Calculations on the (1 1 0) facet of zinc blende HgSe (4.3 Å slab) with r2SCAN meta-GGA yield an EA of 4.2 eV.